Pd$_9$AgZn$_2$ (P4/mmm, #123) / r2SCAN / unscreened Drude plasma energy 5.10 eV / minimum unscreened ħω_p over polarizations 4.99 eV / localized surface plasmon resonance quality factor −ε$_1$/ε$_2$ at 633 nm 0.58 / solar absorptance at zero transmittance 29 % / visible transmittance T$_{vis}$ at a film thickness of 10 nm 26 % / spectral width of the hyperbolic regime 0.00 eV